Ta$_2$NbIn$_2$S$_6$ (C2) by optB88-vdW -> density of states within about 0.4 eV of the Fermi level 0.271 states/eV per atom
NaZr$_2$AsTe$_2$ (R$\bar{3}$m), (11$\bar{2}$0) surface, 7.9 Å thick layer by r²SCAN -> surface energy 0.78 J/m²
Hf$_6$NbSn$_2$ (P31m) by r²SCAN -> lattice constant a 7.656 Å, lattice constant c 3.884 Å
BaSrSb$_2$H$_2$ (P1) by LDA (remark: doubtful: it includes the strain energy of another functional's geometry) -> energy of mixing from BaSbH and SrSbH in the P1 structure 0.420 meV/atom